Compound  Space group  System  Method  Remark  Result
Ti2SiGe  P-6m2  -  r²SCAN  -  electronic DOS in a window of about ±0.4 eV centered on the Fermi energy 0.437 states/eV per atom
MoCrC2(10-10) surface  No. 164  t_film = 7.3 Å  PBEsol  doubtful  surface energy 2.44 J m-2
TaNbN2  No. 51  -  PBEsol  -  electronic DOS in a window of about ±0.4 eV centered on the Fermi energy 0.182 states/eV per atom
Li4ZrTiO6  No. 5  -  SCAN  -  calculated bandgap energy 3.50 eV
FeNiZnSn(110) surface  No. 99  t_film = 6.4 Å  PBE  -  net magnetization 0.64 μB per atom
Ti2WMoSi4  No. 25  Ge at the Si position (next to 1 Mo, 6 Si, 4 Ti and 1 W), with 12.5% germanium and +1.5% equibiaxial strain parallel to (001) in the ordered crystal's frame  PBEsol  -  electronic DOS in a window of about ±0.4 eV centered on the Fermi energy 0.444 states/eV per atom
MoReS4  Cm  sheet, 2 layers  vdW-DF-cx  -  E_vac − E_F 4.59 eV
rutile hafnium oxide  No. 136  neutral vacant O site, 24-atom host supercell, Hf-rich regime  LAK  doubtful: it includes the strain energy of another functional's geometry  formation energy E_f 1.57 eV
Cd2In2O5  No. 164  two-dimensional crystal, 2 layers thick  PBE+D4  -  valence band maximum below the vacuum level 7.85 eV
Li6CdTl5  No. 156  -  PBE  -  electronic DOS in a window of about ±0.4 eV centered on the Fermi energy 0.377 states/eV per atom
fluorite-type platinum dialuminide(110) surface  -  t_film = 10.4 Å  PBEsol  -  surface energy 1.52 J m-2
zirconium molybdate  -  two-dimensional crystal  PBEsol  -  valence band maximum below the vacuum level 8.81 eV